CsRbCu2O4 (Amm2), (010) surface, 7.6 Å film | GGA-PBEsol | mean distance to the closest neighbouring atom: 2.055 Å | slab thickness between the outermost nuclei: 5.178 Å | min. internuclear distance: 1.823 Å
Fe2C (Pnnm), (001) surface, 7.0 Å film | GGA-PBEsol | mean distance to the closest neighbouring atom: 1.869 Å | slab thickness between the outermost nuclei: 5.733 Å | min. internuclear distance: 1.829 Å
SnSi$_4$C$_3$Ge$_2$ (No. 119), (100)-oriented surface, 3.5 Å thick film | GGA-PBEsol | mean distance to the closest neighbouring atom: 1.947 Å | slab thickness between the outermost nuclei: 7.006 Å | min. internuclear distance: 1.777 Å
MoNbSi$_4$ (No. 65), (100)-oriented surface, 6.9 Å thick film | GGA-PBE | mean distance to the closest neighbouring atom: 2.587 Å | slab thickness between the outermost nuclei: 4.659 Å | min. internuclear distance: 2.527 Å
Co$_2$AsI (No. 187), (11-20)-oriented surface, 7.2 Å thick film | GGA-PBEsol | mean distance to the closest neighbouring atom: 2.367 Å | slab thickness between the outermost nuclei: 6.113 Å | min. internuclear distance: 2.257 Å
delta-WN (No. 187), (11-20)-oriented surface, 4.3 Å thick film | GGA-PBEsol | mean distance to the closest neighbouring atom: 2.092 Å | slab thickness between the outermost nuclei: 2.679 Å | min. internuclear distance: 2.067 Å
LiSbTe$_2$ (No. 164), (11-20)-oriented surface, 8.5 Å thick film | GGA-PBEsol | mean distance to the closest neighbouring atom: 2.795 Å | slab thickness between the outermost nuclei: 6.739 Å | min. internuclear distance: 2.756 Å
Ga$_2$InP$_3$ (No. 36), (110)-oriented surface, 7.8 Å thick film | GGA-PBE | mean distance to the closest neighbouring atom: 2.366 Å | slab thickness between the outermost nuclei: 7.294 Å | min. internuclear distance: 2.290 Å
alpha-PbF$_2$, (010)-oriented surface, 3.9 Å thick film | GGA-PBEsol | mean distance to the closest neighbouring atom: 2.283 Å | slab thickness between the outermost nuclei: 2.139 Å | min. internuclear distance: 2.244 Å
NiTiSi$_4$ (No. 166), (11-20)-oriented surface, 5.5 Å thick film | GGA-PBEsol | mean distance to the closest neighbouring atom: 2.324 Å | slab thickness between the outermost nuclei: 3.767 Å | min. internuclear distance: 2.254 Å
TiZr$_2$N$_3$ (No. 139), (110)-oriented surface, 4.5 Å thick film | GGA-PBE | mean distance to the closest neighbouring atom: 2.163 Å | slab thickness between the outermost nuclei: 2.314 Å | min. internuclear distance: 2.099 Å
CoNiAl2 (P4/mmm), (110) surface, 8.0 Å film | GGA-PBEsol | mean distance to the closest neighbouring atom: 2.423 Å | slab thickness between the outermost nuclei: 6.220 Å | min. internuclear distance: 2.379 Å